Simulation summary

crystal & symmetry & system & functional & remark & result & experiment \\
\hline
Ba$_{24}$O$_{36}$WZr$_5$ & P-3 & - & HSEsol & - & mass density 6.44 g cm⁻³; energy relative to competing phases 62 meV/atom & - \\
kappa-phase BRe$_4$Zr$_9$ & - & - & DFT-r2SCAN & - & formation energy -0.31 eV atom⁻¹ & - \\
Fe5Ni & Cmmm & - & DFT-r2SCAN & - & net magnetic moment μ 2.44 μB per atom & - \\
Ni$_8$OP$_{12}$Ti$_{16}$ & Amm2 & spin-restricted & DFT-r2SCAN & - & formation energy -1.15 eV atom⁻¹ & - \\
Bi$_3$InS$_6$(11-20) slab & R3m & - & DFT-r2SCAN & - & γ$_{surf}$ 0.44 J/m^2 & - \\
Ca$_2$P$_3$Pt$_7$Ti & I-4m2 & - & DFT-r2SCAN & - & modulus of rigidity (G) 55 GPa; Young modulus 149 GPa & - \\
In$_4$PtSr(100) slab & Cmcm & - & DFT-r2SCAN & - & γ$_{surf}$ 0.81 J/m^2 & - \\
N$_2$Ti$_3$ & R-3c & - & RPBE & - & RPBE adsorption energy of O -2.567 eV & - \\
Ag$_2$HgS$_3$SeSn & Cm & point defect v$_{\mathrm{Se}}^{0}$ & r2SCAN+rVV10 & - & change in net magnetic moment per vacancy 0.00 μB & - \\
Ca2CoIrO6 & P21/c & neutral O vacancy, O-rich & DFT-r2SCAN & - & formation energy E$_f$ 3.13 eV & - \\
B$_4$CrY & Pbam & - & DFT-PBEsol & - & modulus of rigidity (G) 217 GPa; Young modulus 491 GPa & - \\
sodium tetrachlorogallate(110) slab & P2$_1$2$_1$2$_1$ & - & r2SCAN+rVV10 & perhaps lowered by a distortion & γ$_{surf}$ 0.21 J/m^2 & - \\
ilmenite-type MnGeO3 & R-3 & gap: HSE06, wavelength: 589, thickness: 500 & r2SCAN with independent particles and HSE06's gap, at long wavelengths & - & independent-particle refractive index in the long-wavelength limit 1.94; long-wavelength birefringence in the independent-particle approximation 0.021 & MnGeO3 (orthopyroxene (enstatite type), Pbca): refractive index = 1.833 (single crystal, at 589 nm, middle principal value) \\
CdMnPd$_2$ & I4/mmm & - & DFT-r2SCAN & - & bulk modulus K 135 GPa & - \\
lead fluoroiodide & P4/nmm & - & DFT-HSE06 & - & computed E$_g$^dir 2.63 eV & - \\
PdAu2Te6 & P-31m & - & r2SCAN+rVV10 & - & formation energy -0.16 eV atom⁻¹ & - \\
Ag$_3$InLa$_3$Mg$_2$ & Amm2 & - & DFT-r2SCAN & - & net magnetic moment μ 0.00 μB per atom & - \\
AsPt$_5$Zn & P4/mmm & - & r2SCAN+rVV10 & - & weighted surface energy of the Wulff shape 1.82 J/m^2; Wulff area ratio A$_{hkl}$/A$_{total}$ for the dominant form 31 %; flatness of the minimum-surface-energy crystal shape 1.28; equilibrium crystal shape (ECS) elongation 1; Wulff crystal sphericity 0.95; formation energy at a particle size of 5 nm -0.120 eV atom⁻¹ & - \\
CaGeSe2 & Pm & - & r2SCAN+rVV10 & - & smallest splitting between the lowest and next conduction bands near the conduction band minimum 0.47 eV; minimum directional electron effective mass 0.21 m₀; heaviest principal electron mass 1.19 m₀; abs(E$_c$↑ − E$_c$↓) 0.00 eV; CB to CB+1 separation ΔE at the CBM k-point 0.64 eV; minimum VB1–VB2 splitting over states near the VBM 1.92 eV & - \\
NiPt$_2$Zn & P4/mmm & - & DFT-r2SCAN & - & bulk modulus K 213 GPa & - \\
CaFNaO$_{10}$Si$_4$Sr & P-1 & site: Sr & an estimate of Ce³⁺'s light (r2SCAN+U ΔSCF and a learned potential's force constants, scaled to measurement) & - & estimated photon energy of 5d → 4f emission from trivalent cerium 3.48 eV & - \\
HfCu5Al7 & Imm2 & - & DFT-r2SCAN & - & modulus of rigidity (G) 82 GPa; Young modulus 204 GPa & - \\
F$_6$InTa & Fm-3m & - & DFT-HSE06 & - & computed energy band gap 4.69 eV & - \\
As$_2$Te$_4$Zr$_5$ & C2/m & - & DFT-r2SCAN & - & formation energy -1.17 eV atom⁻¹ & - \\
Au$_6$Rb$_4$S$_2$Se$_3$ & P-62c & - & G₀W₀@r2SCAN (with r2SCAN's spin-orbit coupling added) & - & computed G0W0+SOC direct band gap 2.75 eV; lowest direct bandgap relative to the fundamental bandgap (one-shot GW with spin-orbit interaction) 0.00 eV & - \\
Sr2TaO4 & I4/mmm & - & r2SCAN+rVV10 & - & maximum local magnetic moment 0.18 μB; magnetization 0.00 T; abs(P(E$_F$)) 0.00 %; energy of the lowest non-ferromagnetic order relative to the ferromagnetic state -11 meV per magnetic atom & - \\
PtIn12V3O28 & P1 & - & DFT-r2SCAN & - & formation energy -1.85 eV atom⁻¹ & - \\
Hf5Si4 & P41212 & interstitial He & DFT-r2SCAN & - & binding energy E$_b$ of one inserted He atom -2.55 eV; ΔV on adding one He atom 5.4 Å3; net cell magnetic moment change ΔM for one added He atom 0.00 μB & - \\
Hf2TiN & P63/mmc & - & DFT-r2SCAN & - & modulus of rigidity (G) 88 GPa; Young modulus 222 GPa & - \\
As$_3$Ga$_3$In$_2$S$_3$(121) slab & Pmm2 & - & r2SCAN+rVV10 & - & γ$_{surf}$ 0.78 J/m^2 & - \\
FeGa4Al & I4/mcm & - & DFT-r2SCAN & - & average energy of a set of vacancies 0.91 eV & - \\
ScAu2In & Fm-3m & (111) surface & r2SCAN+rVV10 & - & γ$_{surf}$ 1.34 J/m^2 & - \\